We ran r2SCAN+rVV10 on one H2 molecule on free-standing monolayer 1H-MoS2 with two S vacancies, one in each face and as close as they can be (at the transition state for passing through) (remark: the gas bonds to the opening on its way, and may stay there; the molecule splits and forms again on the way; the molecule can also react with the sheet) and found that its enlargement of the opening, measured as the mean in-plane movement of the guest's nearest neighbours away from it is 0.04 angstrom, its max. atomic displacement (sheet) is 0.21 angstrom, its energy cost of deforming the sheet is 0.29 eV and its total spin moment M$_s$ is 0.00 Bohr magnetons.

We ran r2SCAN+rVV10 on one CO2 molecule on free-standing monolayer h-BN with a four-atom hole (one N and its three neighbours) whose 6 rim atoms are replaced by O (in its well within the opening) and found that its enlargement of the opening, measured as the mean in-plane movement of the guest's nearest neighbours away from it is 0.02 angstrom, its max. atomic displacement (sheet) is 0.06 angstrom and its total spin moment M$_s$ is 0.00 Bohr magnetons.

When one H$_2$ molecule on a suspended pristine bilayer of hexagonal SiO$_2$ (at the transition state for passing through) is calculated with r2SCAN+rVV10, the enlargement of the opening, measured as the mean in-plane movement of the guest's nearest neighbours away from it is 0.01 angstrom, the max. atomic displacement (sheet) is 0.05 angstrom, the energy cost of deforming the sheet is 0.01 eV and the total spin moment M$_s$ is 0.00 Bohr magnetons.

We ran r2SCAN+rVV10 on a single Cl$_2$ molecule on a suspended graphene membrane with a nanopore left by one missing six-membered ring and 6 nitrogen atoms replacing the rim carbons (at the transition state for passing through) and found that its enlargement of the opening, measured as the mean in-plane movement of the guest's nearest neighbours away from it is 0.03 angstrom, its max. atomic displacement (sheet) is 0.08 angstrom, its energy cost of deforming the sheet is 0.04 eV and its total spin moment M$_s$ is 0.00 Bohr magnetons.